First-principles data

Task: estimate the r2SCAN0 result for Cs3ReO5 (space group P212121).
Answer: optical dielectric constant 2.59, minimum optical phonon frequency at q = 0 11 cm^-1 and highest phonon frequency at Γ with the non-analytical term correction 921 cm^-1

Task: estimate the HSE06 result for orthorhombic potassium metagallate (KGaO2) (space group No. 61).
Answer: computed band-gap energy 5.0 eV

Task: estimate the the Boltzmann equation for a metal (on r2SCAN's electron-phonon coupling, with PBEsol's spin-orbit correction) result for AlB2-type TaB2 (space group P6/mmm) (spin-orbit: if heavy).
Answer: intrinsic (phonon-limited) resistivity ρ at 300 K 12.86 uOhm cm, phonon-limited resistivity at 300 K along the most conductive direction (r2SCAN, with any spin-orbit correction) 12.50 uOhm cm, resistivity anisotropy ρ_max/ρ_min (r2SCAN, with any spin-orbit correction) 1.04, r2SCAN electron mean free path at 300 K, including any spin-orbit correction 5.3 nm, Drude relaxation time at 300 K (r2SCAN, with any spin-orbit correction) 4.6 fs and 300 K resistivity of 8-nm-wide square nanowires from r2SCAN, corrected for spin-orbit interaction where applicable 19.4 uOhm cm
As measured, TaB2 (P6/mmm) has a resistivity of 33 μΩ cm (298 K).

Q: What does r2SCAN give for the (01-12) surface of Sc2Ru3In (space group P-3m1)?
A: The E_vac − EF is 3.7 eV.

Q: What does r2SCAN+U give for monoclinic Mo2V4O15 (space group No. 12)?
A: The formation enthalpy is -2.1 eV per atom.

Task: estimate the r2SCAN result for cubic CuSeS (space group No. 198).
Answer: bulk modulus B0 79 GPa

Task: estimate the HSE06 result for orthorhombic silicon carbide (SiC) (space group No. 58).
Answer: formation enthalpy -0.2 eV per atom
Measurements on SiC (cubic, beta, F-43m) find a formation enthalpy of -65.3 kJ/mol, or -0.338 eV/atom (298.15 K).

Q: What does G₀W₀@r2SCAN (with r2SCAN's spin-orbit coupling added) give for monoclinic HgKSbTe3 (space group No. 14)?
A: The computed min. direct gap (G0W0, incl. SOC) is 1.87 eV and the computed minimum direct gap minus fundamental gap from G0W0 with spin-orbit coupling is 0.09 eV.

Q: What does r2SCAN give for the (112) face of tetragonal Zn4Cu3Pd (space group No. 139)?
A: The surface energy σ is 1.5 J/m².

Task: estimate the r2SCAN result for the (210) surface of MoReSi2 (space group P21).
Answer: surface energy σ 2.5 J/m²

Q: What does r2SCAN+U give for trigonal AlCo2Cu3O6 (space group No. 164) (remark: without LO-TO splitting)?
A: The maximum zone-center phonon frequency (no LO-TO splitting) is 809 cm^-1.

Q: What does r2SCAN+rVV10 give for monoclinic Cu3RbSe2 (space group No. 5)?
A: The magnetic moment per atom is 0.0 Bohr magnetons per atom.

Q: What does PBEsol, with the gap widened to HSE06's give for Cd2InAsS2 (space group Imm2) (carriers: electrons)?
A: The optical dielectric constant ε∞ with the gap opened to match HSE06 is 7.2 and the static dielectric constant with the band gap corrected to the HSE06 value is 11.4.

Q: What does r2SCAN+rVV10 give for the (111) face of monoclinic Sn4GaInK2 (space group No. 9) (remark: may be polar)?
A: The surface energy σ is 0.6 J/m².

Q: What does PBEsol+U, on the structure from r2SCAN+U give for CaCoTi2O6 (space group P42/nmc)?
A: The optical dielectric constant is 7.04.

Q: What does r2SCAN give for Pb5Bi4Sn2Te11Se2 (space group P-1)?
A: The shear modulus G is 19 GPa and the E is 47 GPa.

Q: What does r2SCAN give for the (101) face of tetragonal Ni2Fe (space group No. 139)?
A: The E_vac − EF is 4.4 eV.

Task: estimate the Boltzmann equation in the hybrid HSE06 result for monoclinic TaLi5O5 (space group No. 12) (temperature: 300, grain: 20).
Answer: direction-averaged lattice thermal conductivity κ_lat at 300 K from the HSE06 phonon BTE 4.33 W m⁻¹ K⁻¹, HSE06 Boltzmann-transport lattice thermal conductivity κl along the poorest-conducting direction at 300 K 3.27 W m⁻¹ K⁻¹, max-to-min anisotropy ratio of the phonon thermal conductivity at 300 K from HSE06 BTE calculations 1.93, mean relative phonon linewidth at 300 K (BTE, HSE06) 6.16 %, HSE06 BTE fraction of phonon thermal conductivity arising from intermode tunneling at 300 K 15.87 % and isotropically averaged κph for 20 nm grains at 300 K at the HSE06 level 2.6 W m⁻¹ K⁻¹

Task: estimate the r2SCAN+U result for monoclinic FeTlF4 (space group No. 11).
Answer: bulk modulus B0 40 GPa

Task: estimate the r2SCAN result for orthorhombic OsLa3 (space group No. 62).
Answer: magnetic moment per atom 0.0 Bohr magnetons per atom

Q: What does r2SCAN+rVV10 give for monoclinic Pd2Bi5Ge3Sb5O30 (space group No. 5)?
A: The bulk modulus B0 is 159 GPa.

Q: What does r2SCAN give for trigonal Be2Ti4C5 (space group No. 164)?
A: The volume is 9 Å³/atom.

Task: estimate the r2SCAN+rVV10 result for the (10-3) surface of TlInGaI3 (space group P21/m).
Answer: surface energy σ 0.3 J/m²

Task: estimate the G₀W₀@r2SCAN, with r2SCAN's spin-orbit correction result for trigonal Ge3Si (space group No. 156) (wavelength: 940, thickness: 600, diameter: 5, bias: 1.2, gap: G0W0, bands: hse06).
Answer: computed absorber energy bandgap (Eg) in the photodiode 0.66 eV